According to r²SCAN+rVV10, the band of the O-H stretch of OH bonded to Si (one mode per cell) at the reacting site after the step Mg-O-H* + HfCl4 → Mg-O-HfCl3* + HCl (earlier: MgCp2 binds at O-H and loses Cp as CpH, then H2O replaces the grafted group's Cp with OH, releasing CpH) on Q³ α-cristobalite SiO₂(101) surface (4.9 SiOH nm⁻²) (in-plane cell area of 1.6 nm²) (remark: not checked against measurements; the product may have lower forms) has an IR intensity per cell with the field normal to the surface of 42 km/mol. At the rev-vdW-DF2 level, the band of the bend of OH bonded to two Hf (the 5th highest in wavenumber of 5 such; one mode per cell) at the reacting site after the step O-H* + TiCl4 → O-TiCl3* + HCl on hydroxylated monoclinic HfO2(-111), with 2.3 terminal OH and 2.3 bridging OH per nm² (1.3 nm² cell) (remark: not checked against measurements; the product may have lower forms) shows an IR intensity per cell with the field normal to the surface of 1.3 km/mol. According to rev-vdW-DF2, the band of the wag of SH2 bonded to Zn (mixed with the rock of SH2 bonded to Zn; the lower in wavenumber of 2 such; one mode per cell) at the reacting site after the step S-H* + HfCl4 → S-HfCl3* + HCl on zincblende ZnS(110) surface with one H₂S adsorbed per surface Zn atom and 1/3 of the molecules dissociated to SH + H (in-plane cell area of 1.2 nm²) (remark: not checked against measurements; the product may have lower forms) has an IR intensity per cell with the field normal to the surface of 4.9 km/mol. According to rev-vdW-DF2, the band of the symmetric C-H stretch of CH3 bonded to Si (3 modes per cell) at the reacting site after the step SiMe3(NMe2) → SiMe3* + NMe2* on bare monoclinic ZrO₂ (1̄11) slab (in-plane cell area of 1.3 nm²) (remark: not checked against measurements; the product may have lower forms) has an IR intensity per cell with the field normal to the surface of 1.2 km/mol. According to rev-vdW-DF2, the band of the antisymmetric C-H stretch of CH3 bonded to C (3 modes per cell) at the reacting site after the step AlMe2(OiPr) → AlMe(OiPr)* + Me* on bare Ru(0001) (1.0 nm² cell) (remark: not checked against measurements; the product may have lower forms) has an IR intensity per cell with the field normal to the surface of 1.9 km/mol. According to PBEsol, the band of the torsion of OH bonded to Ga (one mode per cell) at the reacting site before the step O-H* + SiH3(NiPr2) → O-SiH3* + HNiPr2 on a-InGaZnO₄ terminated by OH at an areal density of 6.9 nm⁻² (in-plane cell area of 1.2 nm²) (remark: not checked against measurements; one small patch, and a learned potential made the glass) has an IR intensity per cell with the field normal to the surface of 15 km/mol. At the PBEsol level, the band of the symmetric Si-Cl stretch of Cl bonded to Si (mixed with the motion of the slab's own bonds; Si-Si stretch of Si bonded to three Cl and Si; the lower in wavenumber of 2 such; one mode per cell) at the reacting site after the step SiCl4(g) → SiCl3* + Cl* (at two bonded surface atoms (bare Si and bare Si)) on otherwise hydrogen-covered silicon (110) face (in-plane cell area of 1.3 nm²) (remark: not checked against measurements; the product may have lower forms; less sure, as it couples to atoms that were held; rough, from few k-points) shows an absolute IR intensity A per cell (E ∥ surface, both directions summed) of 7.0 km/mol. According to PBEsol, the band of the symmetric N-C stretch of CH3 bonded to N (3 modes per cell) at the reacting site after the step N-H* + Hf(NMe2)4 → N-Hf(NMe2)3* + HNMe2 on β-Si₃N₄(101̄0) covered with NH₂ (4.5 nm⁻²) and NH (4.5 nm⁻²) (in-plane cell area of 1.3 nm²) (remark: not checked against measurements; the product may have lower forms) has an IR intensity per cell with the field normal to the surface of 150 km/mol. At the r²SCAN+rVV10 level, the band of the antisymmetric C-H stretch of CH3 bonded to C (6 modes per cell) at the reacting site after the step SiH3(NiPr2) → SiH3* + NiPr2* on bare molybdenum (110) substrate (in-plane cell area of 1.1 nm²) (remark: not checked against measurements; the product may have lower forms) shows an IR intensity per cell with the field normal to the surface of 17 km/mol. At the rev-vdW-DF2 level, the band of the antisymmetric C-H stretch of CH3 bonded to Pt (4 modes per cell) at the reacting site after the step Pt(MeCp)Me3 → Pt(MeCp)Me2* + Me* on bare iridium (111) substrate (in-plane cell area of 1.0 nm²) (remark: not checked against measurements; other bonds also changed, which the equation doesn't show; the product may have lower forms) shows an IR intensity per cell with the field normal to the surface of 12 km/mol.